Computed values

Formula, Space group, experiment, Method, Result
Ag5Au3S4, P1, -, r²SCAN shifted to the HSE06 gap, refractive index at 589 nm for light polarized at 42° to a 3.39; refractive index at 589 nm at 18° to the c axis 3.55; refractive index at 589 nm in a direction 42° from the b axis 3.90
Ba4(CN2)N2, No. 62, -, r²SCAN shifted to the HSE06 gap, na(589 nm) 2.77; b-axis refractive index at 589 nm 2.65; refractive index at 589 nm for light polarized along c 2.58
C3H9N3O2, P212121, -, r²SCAN+rVV10 shifted to the HSE06 gap, na(589 nm) 1.71; b-axis refractive index at 589 nm 1.51; refractive index at 589 nm for light polarized along c 1.65
BiZn2SbO6, R3, -, r²SCAN shifted to the HSE06 gap, refractive index perpendicular to the c axis at 589 nm 2.14; refractive index at 589 nm for light polarized along c 2.17
PtP2S6, No. 146, -, r²SCAN+rVV10 shifted to the HSE06 gap, refractive index perpendicular to the c axis at 589 nm 4.06; refractive index at 589 nm for light polarized along c 3.22
NpO2Cl, No. 11, -, r²SCAN+rVV10 shifted to the HSE06 gap, RI at 589 nm (close to the ab-plane normal) 2.16; refractive index at 589 nm for light polarized at 5° to a 2.31; b-axis refractive index at 589 nm 2.39
chromium(III) fluoride, No. 12, "CrF3 (R-3c): refractive index 1.568 (at 589 nm, in the basal plane)", r²SCAN+U+rVV10 shifted to the HSE06 gap, refractive index at 589 nm normal to the ab plane 1.52; na(589 nm) 1.60; b-axis refractive index at 589 nm 1.61
Li3GdAt6, No. 5, -, r²SCAN+rVV10 shifted to the HSE06 gap, refractive index at 589 nm at 9° to the c axis 2.19; n(589 nm) nearly ⊥ bc 2.20; b-axis refractive index at 589 nm 2.21